PBE predicts that trigonal CeSrO₃ (P3m1) ((0001) biaxial strain, ε∥ = -4.5%, ε⊥ = 0) has a lowest optical phonon at the zone centre (negative if imaginary) of 117.7 cm⁻¹, a mean electronic relative permittivity of 5.637, a long-wavelength refractive index (mean over directions) of 2.374 and a birefringence (extraordinary less ordinary index) of -0.173. MACE-MPA-0 (machine-learned potential) predicts that gamma-AlTi has a lowest optical phonon at the zone centre (negative if imaginary) of 227.3 cm⁻¹. PBEsol predicts that tetragonal ZnPtY₂ (P4/mmm) (+0.5% (001) biaxial strain) has a lowest optical phonon at the zone centre (negative if imaginary) of 84.26 cm⁻¹. MACE-MPA-0 (machine-learned potential) gives rhombohedral CoAuSe₂ (R3m) a lowest optical phonon at the zone centre (negative if imaginary) of 32.03 cm⁻¹. r²SCAN predicts that cubic CoSbS (P2₁3) has a lowest optical phonon at the zone centre (negative if imaginary) of 119.4 cm⁻¹. PET-OMat-S (machine-learned potential) predicts that MoOS (F-43m) (+1.8% shear strain between [001] and [110]) has a lowest optical phonon at the zone centre (negative if imaginary) of 300.9 cm⁻¹. MACE-MPA-0 (machine-learned potential) gives orthorhombic InYSr₂Se₅ (Cmc2₁) a lowest optical phonon at the zone centre (negative if imaginary) of 38.54 cm⁻¹. PBE gives rhombohedral SnBaS₂ (R-3m) (cell parameters taken from PbSnS₂) a lowest optical phonon at the zone centre (negative if imaginary) of 69.69 cm⁻¹. PBE predicts that Li2TaNbO6 (R-3) (+1.5% biaxial strain in the (0001) plane) has a lowest optical phonon at the zone centre (negative if imaginary) of -128.2 cm⁻¹. PBE predicts that RbKBrI (P4/mmm) (+2.4% biaxial strain in the (001) plane) has a lowest optical phonon at the zone centre (negative if imaginary) of 28.36 cm⁻¹, a mean electronic relative permittivity of 2.561, a long-wavelength refractive index (mean over directions) of 1.600 and a birefringence (extraordinary less ordinary index) of 0.005. PET-OMat-S (machine-learned potential) predicts that CuGeSTe (R3m) has a lowest optical phonon at the zone centre (negative if imaginary) of 55.54 cm⁻¹. PET-OMAD-S (machine-learned potential) gives cubic ScF₃ (Fm-3m) a lowest optical phonon at the zone centre (negative if imaginary) of -203.4 cm⁻¹. PET-MAD-S 1.6 (machine-learned potential) predicts that rhombohedral Pb₂SSe (R-3m) has a lowest optical phonon at the zone centre (negative if imaginary) of 45.61 cm⁻¹. PET-OMat-S (machine-learned potential) predicts that Na3BiO4 (Cmmm) (-2.4% biaxial strain in the (001) plane) has a lowest optical phonon at the zone centre (negative if imaginary) of 85.18 cm⁻¹. PBE predicts that orthorhombic WHfO₅ (Pmn2₁) has a lowest optical phonon at the zone centre (negative if imaginary) of -29.69 cm⁻¹. MACE-MPA-0 (machine-learned potential) predicts that AlIn5SbAs5 (Pm) has a lowest optical phonon at the zone centre (negative if imaginary) of 38.88 cm⁻¹.